First-principles data

PBEsol predicts that Si1 Sn1 in P63mc (+1% (0001) biaxial strain) has a mean atomic volume of 27.3 Å3/atom.

HISS gives RbKPb2S3 in Cm (remark: doubtful: the cell and its end members may not have kept one structure) an enthalpy of mixing ΔH_mix from the C2/m end members K2Pb2S3 and Rb2Pb2S3 of 0.252 meV per atom.

PBEsol predicts that MnRh2Ga in Fm-3m (+1.5% uniaxial strain along [001]) has a lowest zone-center optical phonon frequency (negative if imaginary) of 179.8 cm-1.

SCAN predicts that Cd2 Mg1 Te5 Zn2 in R3m has a calculated band-gap energy of 1.08 eV.

PBEsol gives Cl2 Cu1 Rb1 in P4/nmm a mean atomic volume of 24.4 Å3/atom.

PBEsol gives Al4 Cd1 P4 Te1 in R3m a mean atomic volume of 22.6 Å3/atom.

r²SCAN predicts that Cu3 Pt1 in R-3m has a lowest zone-center optical phonon frequency (negative if imaginary) of -41.83 cm-1.

PBEsol gives Ga1 Mg1 Sr1 Zn2 in Imm2 a bulk resistivity at room temperature of 17.2 uOhm cm.

rVV10 gives Ca1 Hg2 Se5 Zn2 in I-4m2 a mean atomic volume of 28.7 Å3/atom.

LDA predicts that Al1 C1 Y3 in Pm-3m has a ΔEf of -0.45 eV/atom.

LDA gives C1 Li1 Ni1 Rh2 in P4/mmm an electronic DOS in a window of about ±0.2 eV centered on the Fermi energy of 0.804 states/eV per atom.

HSE06+D3(BJ) gives Al4 Ga4 Se7 Te1 in P3m1 a calculated band-gap energy of 1.20 eV.

HSE06 predicts that Ge1 Li1 P1 in R3m has an average electron effective mass of 0.28 mₑ.

r²SCAN predicts that Cd1 Te4 Zn3 in P-4m2 (-0.8% (001) biaxial strain) (remark: without LO-TO splitting) has a top zone-centre optical mode of 194 cm-1.

HSE06 predicts that D019 yttrium trialuminide has a mean atomic volume of 19.6 Å3/atom.

MACE-MPA-0+D3(BJ) (machine-learned potential) gives Hg1 Pb1 S3 Te2 Zn3 in Cm a mean atomic volume of 26.0 Å3/atom.